First-principles data

Compound; Symmetry; Theory; Formation energy [eV atom⁻¹]
La3PdNi2; P4/mmm; DFT (PBEsol); -0.36
vanadium chromium boride VCrB4; Pmma; r2SCAN+rVV10; -0.57